Computed values

MACE-MPA-0+D3(BJ) (machine-learned potential) predicts that Cs₂HfBr₅I (I4mm, no. 107) (+2% biaxial strain in (110), no Poisson relaxation) has an E_strain of 2.594 meV per atom and an average in-plane stress (tensile positive) of 0.502 GPa.

DFT (r2SCAN) predicts that V₂RuIrRh₈ (C2/m, no. 12) has a V/N of 13.6 Å^3/atom.

r2SCAN+rVV10 gives Hf₄SnS₄Se₆ (P3m1, no. 156) a calculated band gap of 0.65 eV.

LAK predicts that LaAgSbF (P4/nmm, no. 129) (in the unit cell of LaAgAsF) has a density of states N(E) averaged over approximately E_F ± 0.2 eV of 0.027 states/eV per atom.

DFT (r2SCAN) gives K₂LaNb₅O₁₅ (P4/mbm, no. 127) (-2.4% equibiaxial strain in (001)) (remark: without LO-TO splitting) an ω_max(Γ) of 973 cm-1.

DFT-PBEsol gives Ca₂Co₂CuO₅ (Amm2, no. 38) a largest on-site spin moment of 1.460 Bohr magnetons.

PET-OMat-S (machine-learned potential) gives TiPtSi (P6₃mc, no. 186) a lowest zone-center optical phonon frequency (negative if imaginary) of 85.81 cm-1.

DFT-PBEsol gives Hf2VPb (P4/mmm) (remark: doubtful: two programs disagree under PBEsol) an index of refraction n for 589 nm light of 3.790 and a k at 589 nm of 2.577.